Simulation summary

Calculations on MgMo2O2(PO4)2 in P-1 (at 300 K) with r2SCAN+U yield a κ_lat of 6.3 W m⁻¹ K⁻¹, a kL (no isotope scattering) of 6.3 W m⁻¹ K⁻¹, a κL at 100 nm grain size of 4.7 W m⁻¹ K⁻¹, a phonon thermal diffusivity of 2.7 mm²/s, a constant-volume volumetric heat capacity ρc_v of 2.31 MJ/(m³ K) and a heat-capacity-weighted anharmonic phonon linewidth as a percentage of frequency of 1.8.

With DFT-r2SCAN, we obtain for Ca2ZnWO6 (calcium zinc tungsten oxide) in C2/m, no. 12 an ε(0) of 46.6.

Calculations on Cu2MgO3 in Pmmn (at 600 K) with DFT-r2SCAN yield a size of cubic forces relative to harmonic forces in per cent for classical thermal motion of 27, a percentage of the inverse lifetime of heat-carrying phonons due to four-phonon collisions of 12 and a tunnelling contribution as a percentage of thermal conductivity of 7.

Calculations on Be(OH)2 in P212121 with DFT-r2SCAN (remark: signs depend on the cell's orientation) yield a nonlinear optical coefficient d14 of -0.40 pm/V.